Computed values

ordered Cd0.25Zn0.75WO4 (space group P2), in the MgZn3W4O16 lattice by HSE06 => computed direct gap Eg,dir 4.455 eV
Sc4C2SbTe (space group P-6m2) by PBEsol => V/N 17.5 Å³/atom
Tl3In2Cl2Br3 (space group Cm) by PBEsol => V/N 33.4 Å³/atom
CsTiO6Br (space group P312) by QSGW => computed direct gap Eg,dir 4.635 eV
Sn4Ge7Si (space group P3m1) by PBEsol => V/N 26.3 Å³/atom
CuAl3As2Se2 (space group P-4m2), in the CuAl3As2Te2 lattice by HSE06 => computed band gap 1.49 eV
ScAgSn (space group P63mc) by MACE-MPA-0 (machine-learned potential) => heat of formation -0.47 eV atom⁻¹
RuPtO4 (space group Cmmm), (001)-plane biaxial strain: +2.4% by r²SCAN+SOC => V/N 11.0 Å³/atom